Cr16Ti5V3 (space group No. 215); MACE-MPA-0 (machine-learned potential); atomic volume 13.2 Å^3/atom
FeGeNbScSi (space group No. 8); r2SCAN meta-GGA; atomic volume 15.6 Å^3/atom